Calculated properties

| Crystal | Space group | Case | Theory | Remark | Result |
|---|---|---|---|---|---|
| cubic GaAs | F-43m, No. 216 | substitutional C on the Ga site at the Ga core of the undissociated 60° dislocation, Burgers vector 1/2⟨110⟩, line along ⟨110⟩, glide plane (111), core structure: glide set, with a 5/7 ring and a single period, one defect per 16.0 Å of line | HSE06 on r2SCAN geometries | not checked against measurements | ground-state charge of the core-segregated defect with E<sub>F</sub> at the middle of the band gap 0.00 e; most stable charge state in the bulk with the Fermi level at mid-gap 1 e; ε(0/-1) − E<sub>VBM</sub>,bulk at the core 0.77 eV; (+1/0) transition level above the bulk valence band maximum for the defect in bulk material 1.20 eV; (0/-1) transition level above the bulk valence band maximum for the defect in bulk material 1.21 eV |
| first intermediate in the aqueous oxidation of the Ge-Si bond of GeH2F-SiH3 (a cluster model of SiGe) by HO2⁻ | - | 3 further explicit waters, etchant at 1 mol/L, multistep oxidation; at this point: adduct | B3LYP-D4/C-PCM | - | Ge–Si distance to the leaving group 2.389 angstrom; new Ge–O bond length 2.300 angstrom; ∠(new ligand–central atom–leaving group) 85 deg |
| amorphous SiO2 with 4.1 OH per nm² | - | band of the C-C stretch of CH3 bonded to C (mixed with the rock of CH3 bonded to C; N-C stretch of CH3 bonded to N; the higher in wavenumber of 2 such; one mode per cell) at the reacting site after the step (O)2Hf(NEtMe)2* + H2O → (O)2Hf(NEtMe)(OH)* + HNEtMe (earlier: Hf(NEtMe)4 binds at O-H and loses NEtMe as HNEtMe, then the grafted group loses NEtMe as HNEtMe to another O-H), 1.5 nm² cell | r2SCAN+rVV10 | not checked against measurements; one small patch, and a learned potential made the glass; the product may have lower forms | infrared intensity I<sub>⊥</sub> (per cell, field perpendicular to the surface plane) 68 km/mol |
| stepped Au(100) surface with a single Sb adatom at a close-packed step | - | - | transition-state theory on r2SCAN+rVV10 | this method missed its lab check on barriers; the prefactor is assumed, and may be tenfold off | exchange rate per path for step descent at 25 °C 0.00015 s⁻¹; exchange rate per path for step descent at 100 °C 0.27 s⁻¹; exchange rate per path for step descent at 250 °C 1300 s⁻¹; exchange rate per path for step descent at 400 °C 150000 s⁻¹ |
| non-crystalline In–Ga–Zn oxide with [In]:[Ga]:[Zn] = 3:2:1 | - | O atom (of a hydroxyl; neighbours Ga at 2.04 Å (which has 5 O), In at 2.22 Å (6 O), In at 2.41 Å (6 O); H at 0.972 Å; 0.97 Å from the defect) at interstitial H (charge +1; as a hydroxyl; nearest metals Ga at 2.5 Å, In at 2.6 Å, In at 2.8 Å, In at 3.1 Å and In at 3.3 Å) | r2SCAN with a full core hole | such values missed their lab check; a learned potential made the glass | ΔE<sub>onset</sub> (O K-edge XAS, relative to the same atom without the defect) 2.05 eV; O K-edge absorption centroid shift relative to the same atom without the defect 0.82 eV |
| free-standing (-111) slab of monoclinic (P21/c) ZrO<sub>2</sub> with 6 cation layers | - | H<sub>2</sub>O coverage of 2 per face, 2 Y in place of Zr and 1 missing O per 44 Å² cell, dopants in the second cation plane from the surface | r2SCAN+rVV10 | not checked against measurements; sensitive to the arrangement of H; the k-mesh can miss a band edge | E<sub>vac</sub> − E<sub>VBM</sub> at the surface closest to the dopants 6.22 eV; far-side ionization potential (IP) 6.61 eV; E<sub>vac</sub> − E<sub>CBM</sub> at the surface near the dopants 1.96 eV; E<sub>vac</sub> − E<sub>CBM</sub> at the far surface 2.35 eV; calculated band gap (counting any surface states) 4.26 eV |
| Ge(110) surface with each topmost Ge atom bonded to one H atom | - | etch step (*Ge)(*GeH)2GeCl + HCl(g) → (*GeH)2GeCl2 + *GeH (HCl breaking the Ge-Ge back bond), A<sub>cell</sub> = 1.36 nm² | HSE06-D3(BJ)//r2SCAN+rVV10 | r2SCAN+rVV10 missed its lab check on barriers | energy barrier from the adsorbed reactants to the transition state 1.98 eV; TS energy relative to isolated reactants 1.75 eV; back-reaction barrier 1.77 eV |
| isolated Ti(ads) on biaxially strained W(110) (ε = −3%, compressive) | - | - | r2SCAN+rVV10 | - | closest W separation at the energetically most favourable adsorption site 2.57 angstrom; h<sub>ad</sub> at the global-minimum site (zero at the clean surface's outermost atom) 2.04 angstrom; net atomic charge from Bader analysis at the most stable site 0.87 e; unsigned Hirshfeld spin moment of the adatom in its ground-state adsorption site 1.21 μ_B |